First-principles data

According to DFT-r2SCAN, Heusler Cu<sub>2</sub>InZr (temperature: 1150, phases: both) has an AIMD crystal volume at 1150 K of 17.07 Å³/atom.